Simulation summary

the Si–O cleavage reaction Si(OH)₃–OZr(OH)₃ + F⁻ in water (zirconium silicate cluster model) (associative pathway, 3 additional explicit waters, etchant concentration 1 mol/L) was studied in LC-ωPBE-D3(BJ)/SMD//B3LYP-D4 (remark: this method missed its lab check; the metal has fewer neighbors than in many solids, so may react far more easily than its film; the metal may hold too few waters; forms with a further bridge, which can be much lower, were left out), where its Gibbs energy barrier at 25 °C (largest rise from the reactants or any minimum reached first) equals 74.0 kJ/mol and its log10 of the Eyring rate per bond in s⁻¹ (25 °C, 1 mol/L of etchant) equals -0.2.